DFT results

InCrBF6 (No. 1)
functional: HLE17
net magnetic moment μ: 0.44 μB/atom

Sr2CoTcO6 (No. 87)
functional: r²SCAN
remark: not the ground state
net magnetic moment μ: 0.20 μB/atom

Co3Ag (No. 187)
functional: WC
net magnetic moment μ: 1.18 μB/atom

CrPd3Au (No. 15)
functional: MS1
remark: not the ground state
net magnetic moment μ: 0.71 μB/atom

Ba2TbSbO6 (No. 225)
functional: HSEsol
net magnetic moment μ: 0.60 μB/atom

Ru2CoCu (P-6m2), (11-20) surface, 6.5 Å film
functional: HSEsol
net magnetic moment μ: 1.21 μB/atom

CoPdNi2 (No. 119)
functional: PBEsol+SOC
net magnetic moment μ: 0.84 μB/atom

FePdMnNi (No. 12)
functional: r²SCAN
net magnetic moment μ: 1.83 μB/atom

CrRh3 (Pm-3m), (311) surface, 6.8 Å film
functional: r²SCAN
net magnetic moment μ: 0.53 μB/atom

Cs2InCrI6 (No. 225)
functional: PBEsol
remark: not the ground state
net magnetic moment μ: 0.30 μB/atom

HfMn2P2 (No. 139), (100) facet, 5.7 Å slab
functional: LDA
net magnetic moment μ: 0.17 μB/atom

CrSeI (No. 11), 2D form, 1-layer slab
functional: HSE12s
net magnetic moment μ: 1.00 μB/atom